Simulation summary

With r²SCAN, we obtain for Zr6BeSb2 (space group P-62m) an energy liberated on incorporation of H₂ of 1.66 eV per molecule and a relative mass taken up as H₂ in the first step of 0.66 %.

Calculations on CoSb₂Zr₆ (space group P-62m) with r²SCAN yield an energy liberated on incorporation of H₂ of 1.58 eV per molecule and a relative mass taken up as H₂ in the first step of 0.71 %.

Calculations on NiSb₂Zr₆ (space group P-62m) with r²SCAN yield an energy liberated on incorporation of H₂ of 1.56 eV per molecule and a relative mass taken up as H₂ in the first step of 0.55 %.

Calculations on GeSn₃Zr₅ (space group P6₃/mcm) with r²SCAN yield an energy liberated on incorporation of H₂ of 0.59 eV per molecule and a relative mass taken up as H₂ in the first step of 0.91 %.